First-principles data

NH4ZnBP2O8 (P-1, triclinic) by DFT (r2SCAN) → N-site V_zz -0.51 ×10²¹ V/m², N-site field-gradient asymmetry parameter 0.99, abs(C_Q) for N 0.253 MHz, highest NQR transition frequency for N 0.252 MHz, Zn-site V_zz -2.04 ×10²¹ V/m², Zn-site field-gradient asymmetry parameter 0.70
Ga2PoS4 (I4/m, tetragonal) by hybrid DFT (HSE06) → calculated minimum vertical gap between the valence and conduction bands 2.88 eV, calculated energy gap including spin-orbit interaction 2.71 eV, calculated lowest direct bandgap including spin-orbit interaction 3.07 eV
Y3FeB7 (Cmcm, orthorhombic) by DFT (r2SCAN) → elastic tensor component C11 346 GPa, elastic tensor component C12 82.0 GPa, elastic tensor component C13 78.6 GPa, elastic tensor component C22 331 GPa, elastic tensor component C23 78.1 GPa, elastic tensor component C33 369 GPa
Si2BP (I-42d) by DFT (r2SCAN) → 3p orbital population per Si atom (occupied states) 2.4, Si 3p-band center vs. VBM (occupied states) -4.78 eV, 2p orbital population per B atom (occupied states) 3.0, B 2p-band center vs. VBM (occupied states) -3.49 eV, 3p orbital population per P atom (occupied states) 3.7, P 3p-band center vs. VBM (occupied states) -4.41 eV
TiCrAg (P4/nmm, tetragonal) by DFT (r2SCAN) → mean Bader atomic volume of titanium 12.2 Å^3, mean Bader atomic volume of chromium 15.3 Å^3, mean Bader atomic volume of silver 19.6 Å^3
VMnIrAl (F-43m) by DFT (r2SCAN) → real part of the dielectric constant at a wavelength of 633 nm 30, imaginary part of the dielectric function at 633 nm 54
Co3OF5 (Amm2, orthorhombic) by r2SCAN+U → enthalpy of formation -2.1 eV/atom
Hf2AuZn (P4/mmm) by DFT (r2SCAN) → unscreened Drude plasma frequency ħω_p 5.48 eV, lowest principal unscreened plasma frequency 5.03 eV, lowest plasmon energy ħω_pl 13.93 eV, LSPR quality factor −ε′/ε″ (λ = 633 nm) 0.25, total solar absorptance of an opaque surface 40 %, luminous transmittance of a 10 nm thick film 37 %
aluminum tantalate (I4_1/a, tetragonal) by DFT (r2SCAN) → in-plane (ab) electron effective mass 4.8 m0, effective electron mass in the c direction 1.3 m0
UZr2Se6 (P-31m, trigonal) by r2SCAN+rVV10 → in-plane (ab) electron effective mass 2.7 m0, effective electron mass in the c direction 28 m0
Ba2VBr6 (P21/c) by r2SCAN+U+rVV10 → calculated energy band gap 3.3 eV
Mg3Pd2Zn4 (C2/m) by DFT (r2SCAN) → spectral extent of optical hyperbolicity 0.00 eV, average interband dielectric loss factor ε″ over the 800–2500 nm band 40